{"formula": "C13H10BrN3", "sg": "P21, #4", "xc": "r2SCAN+rVV10", "electron mass (along a) [m_e]": 4.5, "electron mass (along b) [m_e]": 32, "electron mass (normal to the ab plane) [m_e]": 37}
{"formula": "Cl8K3Na3V", "sg": "R-3m, #166", "xc": "r2SCAN+U+rVV10", "electron mass (in the ab plane) [m_e]": 1.7, "electron mass (along c) [m_e]": 1.8}
{"formula": "C11H9FN2O3", "sg": "P-1, #2", "xc": "r2SCAN+rVV10", "electron mass (at 3° from a) [m_e]": 4.4, "electron mass (at 4° from the normal to the ac plane) [m_e]": 6.6}
{"formula": "Cl3KNa2", "sg": "P-3m1, #164", "xc": "r²SCAN", "electron mass (in the ab plane) [m_e]": 0.44, "electron mass (along c) [m_e]": 0.43}
{"formula": "F12RhTl2Zn3", "sg": "C2/m, #12", "xc": "r²SCAN", "electron mass (at 21° from the normal to the ab plane) [m_e]": 9.7, "electron mass (along b) [m_e]": 18, "electron mass (along [10−1]) [m_e]": 47}
{"formula": "C13H14O3S", "sg": "P-1", "xc": "r2SCAN+rVV10", "electron mass (at 12° from the normal to the ab plane) [m_e]": 1.6, "electron mass (at 21° from [110]) [m_e]": 4.9, "electron mass (at 9° from [1−10]) [m_e]": 19}
{"formula": "C10H14BrN3O2", "sg": "Cc, #9", "xc": "r2SCAN+rVV10", "electron mass (at 4° from c) [m_e]": 3.4, "electron mass (at 4° from the normal to the bc plane) [m_e]": 5.2}
{"formula": "C12H17NS2", "sg": "P21", "xc": "r2SCAN+rVV10", "electron mass (along b) [m_e]": 1.6, "electron mass (at 8° from the normal to the ab plane) [m_e]": 7.7}
{"formula": "Cu2MgO4", "sg": "I41/amd", "xc": "r²SCAN", "electron mass (in the ab plane) [m_e]": 1.0, "electron mass (along c) [m_e]": 43}
{"formula": "C6H13NO2", "sg": "P1, #1", "xc": "r2SCAN+rVV10", "electron mass (at 17° from [110]) [m_e]": 4.3, "electron mass (at 26° from [1−11]) [m_e]": 27}
{"formula": "RbLiCoO3", "sg": "Cmcm", "xc": "r2SCAN+U", "electron mass (along c) [m_e]": 0.86, "electron mass (along a) [m_e]": 1.2}
{"formula": "C19H14F3N3", "sg": "P-1", "xc": "r2SCAN+rVV10", "electron mass (at 7° from a) [m_e]": 4.3, "electron mass (at 9° from the normal to the ab plane) [m_e]": 13, "electron mass (at 11° from the normal to the ac plane) [m_e]": 41}
{"formula": "BaCl5KMn", "sg": "C2/c, #15", "xc": "r2SCAN+U+rVV10", "electron mass (at 12° from the normal to the bc plane) [m_e]": 0.45, "electron mass (along b) [m_e]": 0.47, "electron mass (at 12° from c) [m_e]": 0.52}
{"formula": "Ca2(O2)F5", "sg": "Cmmm", "xc": "r²SCAN", "electron mass (along a) [m_e]": 1.9}
{"formula": "TlMoF6", "sg": "C2/m", "xc": "r2SCAN+U", "electron mass (along a) [m_e]": 12, "electron mass (along b) [m_e]": 13, "electron mass (normal to the ab plane) [m_e]": 29}
{"formula": "P10RaSi7", "sg": "P1, #1", "xc": "r²SCAN", "electron mass (at 15° from [01−1]) [m_e]": 0.25, "electron mass (at 13° from [011]) [m_e]": 0.39, "electron mass (at 12° from the normal to the bc plane) [m_e]": 1.1}
{"formula": "As2HfO8Sr", "sg": "P-3, #147", "xc": "r²SCAN", "electron mass (in the ab plane) [m_e]": 0.43, "electron mass (along c) [m_e]": 1.1}
{"formula": "VAs3O9", "sg": "Cc", "xc": "r2SCAN+U", "electron mass (along b) [m_e]": 34, "electron mass (at 10° from the normal to the bc plane) [m_e]": 46}
{"formula": "SrMgMn(PO4)2", "sg": "P-1", "xc": "r2SCAN+U", "electron mass (at 7° from a) [m_e]": 0.48, "electron mass (at 15° from the normal to the ab plane) [m_e]": 0.50, "electron mass (at 21° from b) [m_e]": 0.52}
{"formula": "F4LiPbTl", "sg": "P21/m, #11", "xc": "r²SCAN", "electron mass (along b) [m_e]": 0.78, "electron mass (at 12° from c) [m_e]": 1.1, "electron mass (at 12° from the normal to the bc plane) [m_e]": 1.8}
{"formula": "Ag2Cl8NaTh", "sg": "P2/m, #10", "xc": "r2SCAN+rVV10", "electron mass (along b) [m_e]": 4.9, "electron mass (at 20° from [101]) [m_e]": 16}
{"formula": "Ge2Na2O7Pb2", "sg": "P-3, #147", "xc": "r²SCAN", "electron mass (in the ab plane) [m_e]": 0.44, "electron mass (along c) [m_e]": 0.90}
{"formula": "Tutton salt (NH4)2Be2NiF8·6H2O", "xc": "r2SCAN+U+rVV10", "electron mass (along b) [m_e]": 28, "electron mass (at 3° from c) [m_e]": 46}
{"formula": "NaSnP", "sg": "P3m1", "xc": "r2SCAN+rVV10", "electron mass (in the ab plane) [m_e]": 0.25, "electron mass (along c) [m_e]": 0.44}
{"formula": "C24H34O14", "sg": "P-1, #2", "xc": "r2SCAN+rVV10", "electron mass (at 11° from the normal to the ab plane) [m_e]": 1.5, "electron mass (at 15° from a) [m_e]": 6.0, "electron mass (at 15° from the normal to the ac plane) [m_e]": 15}
{"formula": "Sr2(O2)F2", "sg": "C2/m", "xc": "r²SCAN", "electron mass (along b) [m_e]": 0.48, "electron mass (at 20° from c) [m_e]": 2.0, "electron mass (at 20° from the normal to the bc plane) [m_e]": 6.2}
{"formula": "Cl3La5O10Te2", "sg": "C2/m, #12", "xc": "r²SCAN", "electron mass (along b) [m_e]": 0.66, "electron mass (normal to the ab plane) [m_e]": 2.3, "electron mass (along a) [m_e]": 48}
{"formula": "Li8N2Te", "sg": "I41md, #109", "xc": "r²SCAN", "electron mass (in the ab plane) [m_e]": 0.42, "electron mass (along c) [m_e]": 1.2}
{"formula": "RbLiUCl6", "sg": "P-31c", "xc": "r2SCAN+U", "electron mass (in the ab plane) [m_e]": 29}
{"formula": "ordered KNa0.5Li0.5Se", "sg": "Ibam, #72", "xc": "r2SCAN+rVV10", "electron mass (along b) [m_e]": 0.28, "electron mass (along a) [m_e]": 0.29, "electron mass (along c) [m_e]": 0.30}
{"formula": "Cl6CsLiTi", "sg": "P312, #149", "xc": "r2SCAN+rVV10", "electron mass (in the ab plane) [m_e]": 7.8, "electron mass (along c) [m_e]": 42}
{"formula": "C8H12CdN10O2", "sg": "Cc, #9", "xc": "r2SCAN+rVV10", "electron mass (at 9° from the normal to the bc plane) [m_e]": 5.7, "electron mass (at 9° from c) [m_e]": 7.5}